Ti5GaSb3 in P63/mcm was studied in r²SCAN, where its resistivity times mean free path along worst axis equals 32.8 ×10⁻¹⁶ Ω m².

intermetallic YPd5Au2 in I4/mmm, tetragonal was studied in r²SCAN, where its resistivity times mean free path along worst axis equals 21.6 ×10⁻¹⁶ Ω m².

lanthanum nickel aluminum germanide (La2NiAl7Ge4) in P-421m, tetragonal was studied in r²SCAN, where its resistivity times mean free path along worst axis equals 156 ×10⁻¹⁶ Ω m².

Within r²SCAN, intermetallic RuRhPt2 in P4mm, tetragonal is found to have a resistivity times mean free path along worst axis of 10.2 ×10⁻¹⁶ Ω m².

BaPd6Au6 in Immm was studied in r²SCAN, where its resistivity times mean free path along worst axis equals 19.3 ×10⁻¹⁶ Ω m².

intermetallic Ca2Pt3Al9 in C2/c, monoclinic was studied in r²SCAN, where its resistivity times mean free path along worst axis equals 78.7 ×10⁻¹⁶ Ω m².

intermetallic SrLa2Mg3 in P4/mmm, tetragonal was studied in r²SCAN, where its resistivity times mean free path along worst axis equals 28.8 ×10⁻¹⁶ Ω m².

Within r²SCAN, calcium zirconium ruthenium oxide (Ca2ZrRuO6) in P21/c, monoclinic is found to have a resistivity times mean free path along worst axis of 321 ×10⁻¹⁶ Ω m² and a spin polarisation of current of -100 %.

intermetallic CoNi3Cu in R3m, rhombohedral was studied in r²SCAN, where its resistivity times mean free path along worst axis equals 10.6 ×10⁻¹⁶ Ω m² and its spin polarisation of current equals 41 %.

barium ytterbium antimonide (BaYb2Sb2) in P-3m1, trigonal was studied in r2SCAN+rVV10, where its resistivity times mean free path along worst axis equals 250 ×10⁻¹⁶ Ω m².

Hf6Si2B in P-62m was studied in r²SCAN, where its resistivity times mean free path along worst axis equals 44.7 ×10⁻¹⁶ Ω m².

intermetallic VW3Mo8 in Immm, orthorhombic was studied in r²SCAN, where its resistivity times mean free path along worst axis equals 8.15 ×10⁻¹⁶ Ω m².

intermetallic Zr3TiZn2 in P4/mmm, tetragonal was studied in r²SCAN, where its resistivity times mean free path along worst axis equals 31.4 ×10⁻¹⁶ Ω m².

intermetallic La3Ni in Pnma, orthorhombic was studied in r²SCAN, where its resistivity times mean free path along worst axis equals 27.1 ×10⁻¹⁶ Ω m² and its spin polarisation of current equals 3 %.

intermetallic YMgIn in P63/mmc, hexagonal was studied in r²SCAN, where its resistivity times mean free path along worst axis equals 45.7 ×10⁻¹⁶ Ω m².

intermetallic SrPd3Ga5 in Cmcm, orthorhombic was studied in r²SCAN, where its resistivity times mean free path along worst axis equals 39.7 ×10⁻¹⁶ Ω m².